{"formula": "In2Co", "case": "(101) slab, ~8 Å thick, outermost Co replaced by Ni", "xc": "PBEsol+DMFT", "maximum dynamically screened moment of a d shell in the paramagnetic state [Bohr magnetons]": 0.319, "maximum equal-time d-shell moment [Bohr magnetons]": 1.419, "quasiparticle mass enhancement factor m*/mb": 1.368}
{"formula": "Al2Ni3Co2", "sg": "#12", "xc": "PBEsol+DMFT", "maximum dynamically screened moment of a d shell in the paramagnetic state [Bohr magnetons]": 0.656, "maximum equal-time d-shell moment [Bohr magnetons]": 1.531}
{"formula": "CuNi6Co", "sg": "#123", "case": "Zn incorporated on the Ni sublattice (Zn_Ni) (next to 4 Co and 8 Ni), 1 out of 24", "xc": "PBEsol+DMFT", "maximum dynamically screened moment of a d shell in the paramagnetic state [Bohr magnetons]": 1.306, "maximum equal-time d-shell moment [Bohr magnetons]": 1.747}
{"formula": "Cu5Ag4Co3", "sg": "#156", "xc": "PBEsol+DMFT", "maximum dynamically screened moment of a d shell in the paramagnetic state [Bohr magnetons]": 1.296, "maximum equal-time d-shell moment [Bohr magnetons]": 1.753}
{"formula": "Ni2MnS6", "sg": "#12", "xc": "PBEsol+DMFT", "maximum dynamically screened moment of a d shell in the paramagnetic state [Bohr magnetons]": 3.104, "maximum equal-time d-shell moment [Bohr magnetons]": 3.351}
{"formula": "GaCo2Ir", "sg": "#216", "xc": "PBEsol+DMFT", "maximum dynamically screened moment of a d shell in the paramagnetic state [Bohr magnetons]": 1.758, "maximum equal-time d-shell moment [Bohr magnetons]": 1.965}
{"formula": "Al3NiY", "sg": "#62", "xc": "PBEsol+DMFT", "maximum dynamically screened moment of a d shell in the paramagnetic state [Bohr magnetons]": 0.026, "maximum equal-time d-shell moment [Bohr magnetons]": 0.954, "quasiparticle mass enhancement factor m*/mb": 1.041}
{"formula": "MnRbCl2Br", "sg": "#140", "xc": "PBEsol+DMFT", "maximum dynamically screened moment of a d shell in the paramagnetic state [Bohr magnetons]": 4.857, "maximum equal-time d-shell moment [Bohr magnetons]": 4.871}
{"formula": "HfCrAs2", "sg": "#164", "case": "Zr incorporated on the Hf sublattice (Zr_Hf), 1 out of 8", "xc": "PBEsol+DMFT", "maximum dynamically screened moment of a d shell in the paramagnetic state [Bohr magnetons]": 3.281, "maximum equal-time d-shell moment [Bohr magnetons]": 3.534}
{"formula": "Tl2PdCuF6", "sg": "I4/mmm", "xc": "PBEsol+DMFT", "maximum dynamically screened moment of a d shell in the paramagnetic state [Bohr magnetons]": 1.815, "maximum equal-time d-shell moment [Bohr magnetons]": 1.861}
{"formula": "NiFe7", "sg": "#139", "case": "Au incorporated on the Fe sublattice (Au_Fe) (site 2 of 3), 1 out of 28", "xc": "PBEsol+DMFT", "maximum dynamically screened moment of a d shell in the paramagnetic state [Bohr magnetons]": 1.979, "maximum equal-time d-shell moment [Bohr magnetons]": 2.451}
{"formula": "Fe3Si (triiron silicide)", "sg": "#225", "case": "Cr incorporated on the Si sublattice (Cr_Si), 1 out of 8", "xc": "PBEsol+DMFT", "maximum dynamically screened moment of a d shell in the paramagnetic state [Bohr magnetons]": 2.341, "maximum equal-time d-shell moment [Bohr magnetons]": 2.601}